HZO (HfZrO4) (Pc), Al-Ti pair (Al_Zr–Ti_Hf), polar orthorhombic phase, Hf and Zr in alternate (001) planes, charge -2, spin 1/2, about C1 symmetry, nucleus: Ti with 6 O at 2.02 to 2.20 Å, part of the defect and with the most spin; HSE (remark: not checked against measurements); quadrupole coupling eQVzz/h of ⁴⁷Ti: 51.0 MHz; field-gradient asymmetry η: 0.21
tetragonal SrTiO3 (I4/mcm), Ru on Ti's site, charge +2, spin 1, about C1 symmetry, nucleus: Ti with 6 O at 1.88 to 2.01 Å, 3.93 Å from the atom with the most spin; DD-PBE0 on HSE06 geometries (remark: not checked against measurements; some of the distortion may be the host's own); quadrupole coupling eQVzz/h of ⁴⁷Ti: 9.26 MHz
rutile (titanium dioxide), Os substituting for Ti, charge 0, spin 1, about D2h symmetry, nucleus: Ti with 6 O at 1.92 to 1.97 Å, 3.59 Å from the atom with the most spin, mean of 4 alike; PBEsol on HSE06 geometries (remark: not checked against measurements); quadrupole coupling eQVzz/h of ⁴⁷Ti: -11.4 MHz
hafnium oxide (HfO2) (Pca2_1), Ti-H pair (Ti_Hf–H_i), charge +2, spin 1/2, about C1 symmetry, nucleus: Ti with 7 O at 1.89 to 2.43 Å and 1 H at 2.33 Å, part of the defect, 2.07 Å from the atom with the most spin; DD-PBE0 on HSE06 geometries (remark: not checked against measurements; the electron may be partly the host's own); quadrupole coupling eQVzz/h of ⁴⁷Ti: 39.4 MHz
β-silicon nitride, C-Ti pair (C_Si–Ti_Si), charge -1, spin 1/2, about Cs symmetry, nucleus: Ti with 5 N at 1.93 to 2.42 Å, part of the defect and with the most spin; PBEsol on HSE06 geometries (remark: not checked against measurements); quadrupole coupling eQVzz/h of ⁴⁷Ti: -25.0 MHz